Computed values

Task: estimate the RPBE against the same mixture result for BaHF (space group P4/nmm) (compare: mixture).
Answer: energy above the competing-phase mixture (RPBE) 65 meV atom⁻¹

Q: What does r2SCAN, for the best-conducting or the mean polarisation give for CaZrSe2 (space group R-3m, no. 166)?
A: The lowest plasmon energy (best-conducting or mean polarization) is 11.62 eV.